Computed values

PBE0-D3(BJ)//ωB97X-D3(BJ) run on gas-phase dissociative electron attachment e⁻ + GaH2(NEtMe) → GaH(NEtMe)⁻ + H (remark: not checked against measurements) finished: thermochemical threshold energy at 0 K = 2.06 eV
ωB97M-V//ωB97X-D3(BJ) run on gas-phase dissociative electron attachment e⁻ + Zr(CH2tBu)Cl3 → Zr(CH2tBu)Cl2 + Cl⁻ (remark: not checked against measurements) finished: thermochemical threshold energy at 0 K = 1.52 eV